Calculated properties

| compound | case | theory | remark | result |
|---|---|---|---|---|
| the reaction Co(CO)3(NO)* → Co(CO)3* + NO* on Si-terminated CoSi2(111) precovered with 5.4 Co per nm² | 1.12 nm² cell | harmonic transition-state theory on RPBE//rev-vdW-DF2 | may be too fast, as any rise to the separated fragments isn't counted | log10 of the reactive sticking coefficient at 300 °C -0.2 |
| RhCl(PF₃)₂ adsorbed on Rh(111) with an Zn precoverage of 15.9 nm⁻² | 1.57 nm² cell | rev-vdW-DF2 | it may split as it lands | minimum bond length from adsorbed-species rhodium to surface zinc 2.53 angstrom; minimum bond length from adsorbed-species chlorine to surface zinc 2.32 angstrom; internal Rh-Cl bond length of the adsorbate 2.60 angstrom; internal Rh-P bond length of the adsorbate 2.19 angstrom; largest F-P bond length inside the adsorbate 1.60 angstrom |